DFT results

Task: estimate the r²SCAN result for Ta5TiFe2 (P-4m2) (remark: doubtful: the cells may differ in a second way, such as a distortion that only some of them made, so their differences needn't come from the stated change).
Answer: alloy formation enthalpy from the Pm-3n parent compounds Ta3Fe and Ti3Fe -5.178 meV atom⁻¹

Task: estimate the r2SCAN-L result for TaTi2Fe (Ama2) (remark: doubtful: it includes the strain energy of another functional's geometry).
Answer: alloy formation enthalpy from the Pm-3n parent compounds Ta3Fe and Ti3Fe -14.05 meV atom⁻¹